DFT (r2SCAN) gives Sn at the Σ3(111)[1-10] symmetric tilt CTB of fcc Ir (sitting substitutionally on Ir positions, solute excess counted as 3.12 solute atoms per nm²) a shortest Sn–Ir interatomic distance of 2.73 Å, a QTAIM (Bader) atomic charge of the Sn solute of 1.17 e and an increase in normal expansion over the pure, solute-free grain boundary of 0.09 Å.